crystal & case & method & remark & result \\
\hline
amorphous WO3 with 4.1 × 10¹⁴ OH/cm² (model of W native oxide) & reaction Ru(tmm)(CO)3 → Ru(tmm)(CO)2* + CO (Ru(tmm)(CO)3 = tricarbonyl(trimethylenemethane)ruthenium) at a full inhibitor layer of acetic acid (bound by AcOH + OH* → C2H3O2* + H2O; 3.4 per nm²), 1.46 nm² cell & optB88-vdW//r2SCAN+rVV10 & not checked against measurements; from a constrained structure, not a true saddle; one patch of a glass that a learned potential made & ETS − E(separated reactants) 0.67 eV; reaction barrier from the adsorbed state 1.64 eV; ΔETS, inhibited minus uninhibited surface, each at its best site -0.07 eV \\
α-Ga2O3 & zinc at the gallium position, charge -1, no free-carrier scattering, 1e20 defects/cm³, averaged over directions & PBEsol (partly with r2SCAN force constants) + T-matrix and Boltzmann transport & the same calculation in r2SCAN missed its lab check on dopants that give free carriers; the defect's scattering is probably a little low & LTC at 300 K with a 20 nm boundary MFP 5.58 W/m·K; LTC at 300 K with a 100 nm boundary MFP 8.59 W/m·K; LTC at 300 K with a 1000 nm boundary MFP 12.6 W/m·K \\